DFT results

crystal, space group, case, method, average volume per atom [A^3/atom]
triclinic TiCO3, "P-1, triclinic", -, r²SCAN+U+rVV10, 11.8
triclinic CoPd5Pb2Bi2Se4, "P1, triclinic", -, DFT-r2SCAN, 22.0
Ba4CuAlSb4, I222, -, r²SCAN+rVV10, 35.4
tetragonal CsTiS2, "I-4m2, tetragonal", -, DFT-HSE06, 28.5
tetragonal BeO6, "I-42d, tetragonal", -, DFT-r2SCAN, 25.1
monoclinic PtAuO4, "P21/c, monoclinic", -, DFT-r2SCAN, 11.1
ZrNbMn2B8, P2/m, -, DFT-r2SCAN, 8.7
cubic Fe4GaS8, "F-43m, cubic", -, DFT-r2SCAN, 16.9
orthorhombic ZrRu2O6, "Pmn21, orthorhombic", -, DFT-r2SCAN, 11.3
monoclinic CuTaWO7, "P21, monoclinic", -, r²SCAN+rVV10, 11.8
tetragonal ordered Mo5Ge0.4Si1.6, "I41/amd, tetragonal", ISPIN = 1, DFT-r2SCAN, 14.6
cubic BaMn2Cr2F12, "Pn-3m, cubic", -, DFT-r2SCAN, 15.3